First-principles data

| Compound | Space group | Method | Remark | Energy of mixing from PdTe2 and PdS2 in the Pa-3 structure [meV/atom] |
|---|---|---|---|---|
| ordered PdTe₁.₂₅S₀.₇₅ | R3, no. 146 | MACE-MPA-0 (machine-learned potential) | doubtful: the cell and its end members may not have kept one structure | 39.40 |